polar orthorhombic (Pca21) HfO2 with Mn on 3.12% of the cation sites and compensating vacancies on 1.56% of the O sites, stress-free, one quasi-random Hf31MnO63 cell | r²SCAN+rVV10 | ε_r^S (static, mean) 20.8 | static k value along the long a-axis at fixed strain 18.6 | clamped static relative permittivity along b 22.1 | clamped static relative permittivity along the polar axis c 21.7